[TASK] an O vacancy with added H near the interface of SiO2 on the polar faces of 4H-SiC, 0.7 Å into the amorphous SiO2 from interface 2, the C face, (000-1), of 4H-SiC against SiO2 (remark: one site in one model; shallow levels aren't counted): q(EF = E_VBM), 4H-SiC = 1 e, thermodynamically stable charge state with the Fermi level at the 4H-SiC CBM = -1 e